We ran transition-state theory on r2SCAN+rVV10 on the reaction Si-Si + NH3 → Si-NH2 + H-Si of one molecule with one Si-Si bond in SiOₓ (amorphous, x = 1.75, cell formula Si40O70) (one 2.3 Å Si–Si bond chosen for a low-energy product, attacked Si bonded to 3 O and 1 Si, leaving Si bonded to 3 O and 1 Si at 110°, 110° and 111° to the bond) (remark: not checked against measurements; the glass is a bond-switching model; other bonds change too; no tunnelling or back reaction) and found that its log10 of the pre-exponential factor in s⁻¹ at 25 °C, including the zero-point contribution is 15.3, its decadic logarithm of the rate coefficient in s⁻¹ for a molecule in the site neighbouring the bond at 400 °C is -3.1, its log₁₀ k_eff (effective rate per bond in s⁻¹, equilibrium with 1 bar gas, 400 °C) is -11.3, its log10 of the pre-exponential factor in s⁻¹ at 400 °C, including the zero-point contribution is 13.9, its decadic logarithm of the rate coefficient in s⁻¹ for a molecule in the site neighbouring the bond at 900 °C is 3.8 and its log₁₀ k_eff (effective rate per bond in s⁻¹, equilibrium with 1 bar gas, 900 °C) is -4.3.